DFT results

LaNiSb [F-43m], (210) surface, no spin / r2SCAN meta-GGA / surface energy: 1.0 J/m2
Ga4Te3Se3 [P1], (110) surface / r2SCAN+rVV10 (remark: may be polar) / surface energy: 0.5 J/m2
LaSnBi (131) surface [Cmcm] / r2SCAN meta-GGA / surface energy: 0.7 J/m2
TiGeCl$_{6}$ (11-23) surface [R3] / r2SCAN+rVV10 / surface energy: 0.2 J/m2